- hydroxylated α-quartz SiO2(0001) surface with a geminal silanol density of 9.7 OH/nm², etch step (*O)SiF3 + H2O(g) → *OH + SiF3(OH)(g) (H2O breaking the last Si-O back bond; once the site has reacted with 1 HF), 1.44 nm² supercell: transition-state theory on ωB97M-V//r2SCAN+rVV10 (remark: r2SCAN+rVV10 missed its lab check on barriers) log10 of the rate of crossing the barrier in s⁻¹ (from the gas at 1 Torr, per free site, 25 °C) -14.4, log10 of the rate of crossing the barrier in s⁻¹ (from the gas at 1 Torr, per free site, 250 °C) -7.8, log10 of the rate of crossing the barrier in s⁻¹ (from the gas at 1 Torr, per free site, 600 °C) -4.2, log10 of the rate constant of crossing the barrier in s⁻¹ (from the adsorbed state, 25 °C) -8.1, log10 of the rate constant of crossing the barrier in s⁻¹ (from the adsorbed state, 250 °C) 0.9, log10 of the rate constant of crossing the barrier in s⁻¹ (from the adsorbed state, 600 °C) 5.8
- Ge(111), with one H on each top Ge atom, etch step (*Ge)3GeH + HF(g) → (*Ge)3GeF + H2(g) (HF replacing H), 1.25 nm² cell: transition-state theory on rev-vdW-DF2//r2SCAN+rVV10 (remark: r2SCAN+rVV10 missed its lab check on barriers) log10 of the rate of crossing the barrier in s⁻¹ (from the gas at 1 Torr, per free site, 25 °C) -14.0, log10 of the rate of crossing the barrier in s⁻¹ (from the gas at 1 Torr, per free site, 250 °C) -6.4, log10 of the rate of crossing the barrier in s⁻¹ (from the gas at 1 Torr, per free site, 600 °C) -2.2, log10 of the rate constant of crossing the barrier in s⁻¹ (from the adsorbed state, 25 °C) -7.4
- 4H-SiC(0001) with one OH bonded to every surface silicon atom, etch step (*C)3Si(OH) + HBr(g) → (*C)2SiBr(OH) + *CH (HBr breaking the Si-C back bond), cell area 0.98 nm²: transition-state theory on r2SCAN+rVV10 (remark: this method missed its lab check on barriers; on the hexagonally stacked one of this polytype's two terraces) log10 of the rate of crossing the barrier in s⁻¹ (from the gas at 1 Torr, per free site, 25 °C) -56.4, log10 of the rate of crossing the barrier in s⁻¹ (from the gas at 1 Torr, per free site, 250 °C) -31.4, log10 of the rate of crossing the barrier in s⁻¹ (from the gas at 1 Torr, per free site, 600 °C) -18.0, log10 of the rate constant of crossing the barrier in s⁻¹ (from the adsorbed state, 25 °C) -51.4, log10 of the rate constant of crossing the barrier in s⁻¹ (from the adsorbed state, 250 °C) -24.3, log10 of the rate constant of crossing the barrier in s⁻¹ (from the adsorbed state, 600 °C) -10.0
- Si(100)-(2×1), with one H on each dimer atom, etch step (*Si)2(*SiH)SnF + HF(g) → (*Si)2SnF2 + *SiH2 (HF breaking the Sn-Si dimer bond; Sn in place of the reacting Si atom), 1.18 nm² cell: transition-state theory on HSE06-D3(BJ)//r2SCAN+rVV10 with a ωB97M-V cluster correction (remark: r2SCAN+rVV10 missed its lab check on barriers) log10 of the rate of crossing the barrier in s⁻¹ (from the gas at 1 Torr, per free site, 25 °C) -11.9, log10 of the rate of crossing the barrier in s⁻¹ (from the gas at 1 Torr, per free site, 250 °C) -5.4, log10 of the rate of crossing the barrier in s⁻¹ (from the gas at 1 Torr, per free site, 600 °C) -1.9, log10 of the rate constant of crossing the barrier in s⁻¹ (from the adsorbed state, 25 °C) -10.8, log10 of the rate constant of crossing the barrier in s⁻¹ (from the adsorbed state, 250 °C) -0.6, log10 of the rate constant of crossing the barrier in s⁻¹ (from the adsorbed state, 600 °C) 4.9